Q: What does DFT-r2SCAN give for an In atom (bonded to 5 O; 3.84 Å from the defect) at an O vacancy (charge +2; the missing O was bonded to 1 In and 2 Ga; nearest metals In at 2.1 Å, Ga at 2.2 Å, Ga at 2.4 Å, Ga at 3.0 Å and Ga at 3.7 Å) in amorphous In-Ga-O with In:Ga = 1:2 (remark: such values missed their lab check, which had only other elements; a learned potential made the glass; includes a lasting rearrangement of the glass)?
A: The ¹¹⁵In quadrupolar coupling constant C_Q is 186 MHz and the η (EFG) is 0.49.

Task: estimate the DFT-r2SCAN result for an In atom (with a share of the trapped electrons; neighbours O at 2.15, 2.20, 2.25 and 2.29 Å; nearest metal In at 2.90 Å; 2.04 Å from the defect) at an O vacancy holding one H (charge -1; as H on metal; the missing O was bonded to 4 In; nearest metals In at 1.6 Å, In at 2.0 Å, In at 2.3 Å, In at 2.7 Å and In at 3.8 Å) in amorphous In-Ga-Zn-O (In:Ga:Zn = 4:1:1) (remark: such values missed their lab check, which had only other elements; a learned potential made the glass; it may ionize in a larger cell; metals trap two of the electrons, and in HSE06 such forms are almost never as stable as charge +1; the sign means little, as η is near 1).
Answer: ¹¹⁵In quadrupolar coupling constant C_Q 300 MHz and η (EFG) 0.91

Q: What does HSE06 on r2SCAN geometries give for an In atom (with a share of the trapped electrons; neighbours O at 2.15, 2.17, 2.23, 2.32 and 2.33 Å; nearest metal Ga at 3.03 Å; 1.99 Å from the defect) at an O vacancy with one H 2.2 Å away (charge -1; as H on metal; the missing O was bonded to 4 In; the metals nearest to the vacant site are In at 1.8 Å, In at 2.0 Å, In at 2.4 Å, In at 2.6 Å and In at 3.7 Å) in amorphous In-Ga-Zn-O (In:Ga:Zn = 3:1:1) (remark: such values missed their lab check, which had only other elements; a learned potential made the glass; it may ionize in a larger cell; metals trap two of the electrons, and in HSE06 such forms are almost never as stable as charge +1)?
A: The ¹¹⁵In quadrupolar coupling constant C_Q is 63 MHz and the η (EFG) is 0.51.

Q: What does LAK on r2SCAN geometries give for an In atom (bonded to 5 O; 3.88 Å from the defect) at an O vacancy (charge 0; the missing O was bonded to 4 In; nearest metals In at 1.7 Å, In at 2.4 Å, In at 2.5 Å, In at 2.8 Å and Zn at 3.7 Å) in amorphous In-Zn oxide (In:Zn = 2:1) (remark: such values missed their lab check, which had only other elements; a learned potential made the glass; includes a lasting rearrangement of the glass; the sign means little, as η is near 1)?
A: The ¹¹⁵In quadrupolar coupling constant C_Q is 151 MHz.

Q: What does DFT-r2SCAN give for an In atom (bonded to 5 O and 1 H; to 6 O without the defect; 2.10 Å from the defect) at an O vacancy holding two H (charge +2; as one H on metal and a hydroxyl; the missing O was bonded to 3 In and 1 Ga; nearest metals Ga at 1.8 Å, In at 2.2 Å, In at 2.5 Å, In at 2.8 Å and In at 3.6 Å) in amorphous In-Ga-Zn-O (In:Ga:Zn = 10:1:1) (remark: such values missed their lab check, which had only other elements; a learned potential made the glass; includes a lasting rearrangement of the glass)?
A: The ¹¹⁵In quadrupolar coupling constant C_Q is -152 MHz and the η (EFG) is 0.76.

Q: What does LAK on r2SCAN geometries give for an In atom (bonded to 5 O and 1 H; to 6 O without the defect; 2.02 Å from the defect) at an O vacancy holding one H (charge +1; as H on metal; the missing O was bonded to 2 In and 2 Ga; nearest metals Ga at 2.0 Å, In at 2.0 Å, In at 2.2 Å, Ga at 2.5 Å and Ga at 3.7 Å) in amorphous In-Ga-O with In:Ga = 2:1 (remark: such values missed their lab check, which had only other elements; a learned potential made the glass)?
A: The ¹¹⁵In quadrupolar coupling constant C_Q is -113 MHz.

Task: estimate the DFT-r2SCAN result for an In atom (bonded to 5 O at 2.08 to 2.19 Å) in amorphous In-Ga-Zn oxide (In:Ga:Zn = 2:1:3) (defect-free, quenched sample 5) (remark: such values missed their lab check, which had only other elements; a learned potential made the glass).
Answer: ¹¹⁵In quadrupolar coupling constant C_Q 165 MHz and η (EFG) 0.88

Q: What does DFT-r2SCAN give for an In atom (bonded to 5 O and 1 H; to 5 O without the defect; 2.34 Å from the defect) at an O vacancy with one H 2.4 Å away (charge -1; as H on metal; the missing O was bonded to 2 In, 1 Ga and 1 Zn; the metals nearest to the vacant site are In at 1.5 Å, In at 1.8 Å, Zn at 2.6 Å, Ga at 2.9 Å and Zn at 3.7 Å) in amorphous In-Ga-Zn oxide (In:Ga:Zn = 5:1:3) (remark: such values missed their lab check, which had only other elements; a learned potential made the glass; it may ionize in a larger cell; metals trap two of the electrons, and in HSE06 such forms are almost never as stable as charge +1; the sign means little, as η is near 1)?
A: The ¹¹⁵In quadrupolar coupling constant C_Q is 128 MHz and the η (EFG) is 0.93.

Task: estimate the DFT-r2SCAN result for an In atom (bonded to 6 O; to 5 O without the defect; 2.88 Å from the defect) at interstitial H (charge -1; as a hydroxyl; nearest metals In at 2.6 Å, In at 2.7 Å, In at 2.7 Å, In at 2.7 Å and In at 2.9 Å) in In2O3 in the amorphous phase (remark: such values missed their lab check, which had only other elements; a learned potential made the glass; it may ionize in a larger cell; metals trap two of the electrons, and in HSE06 such forms are almost never as stable as charge +1).
Answer: ¹¹⁵In quadrupolar coupling constant C_Q -213 MHz and η (EFG) 0.37

Task: estimate the HSE06 on r2SCAN geometries result for an In atom (bonded to 6 O at 2.09 to 2.53 Å) in amorphous In-Zn-O with In:Zn = 1:2 (defect-free, quenched sample 7) (remark: such values missed their lab check, which had only other elements; a learned potential made the glass).
Answer: ¹¹⁵In quadrupolar coupling constant C_Q 380 MHz

Task: estimate the DFT-r2SCAN result for an In atom (bonded to 4 O at 2.01 to 2.11 Å) in amorphous In-Ga-Zn-O (In:Ga:Zn = 1:3:6) (defect-free, quenched sample 7) (remark: such values missed their lab check, which had only other elements; a learned potential made the glass).
Answer: ¹¹⁵In quadrupolar coupling constant C_Q -272 MHz and η (EFG) 0.80

Task: estimate the DFT-r2SCAN result for an In atom (bonded to 6 O; to 5 O without the defect; 3.65 Å from the defect) at interstitial H (charge +1; as a hydroxyl; nearest metals Ga at 2.3 Å, Ga at 2.5 Å, In at 2.7 Å, In at 2.8 Å and Ga at 3.3 Å) in amorphous In-Ga-O with In:Ga = 1:1 (remark: such values missed their lab check, which had only other elements; a learned potential made the glass; includes a lasting rearrangement of the glass).
Answer: ¹¹⁵In quadrupolar coupling constant C_Q -291 MHz and η (EFG) 0.19